Simulation summary

crystal & space group & functional & result \\
\hline
LiMgRhF6 & P4_2nm & r²SCAN & density 4.19 g/cm³; cohesive energy 4.37 eV/atom \\
MgTaN2 & R-3m & r²SCAN & density 9.36 g/cm³; energy above competing phases 95 meV/atom; cohesive energy 6.07 eV/atom; states at Fermi level 0.25 per eV per atom \\